r2SCAN+rVV10 predicts that a (1 0 0)-oriented surface of Cu2S (Pn-3m, #224) (remark: perhaps lowered by a distortion) has a surface energy γ of 0.37 J m-2. DD-r2SCANH with spin-orbit coupling gives CsRuC3N3 (Fm-3m, #225) a calculated band gap of 5.04 eV.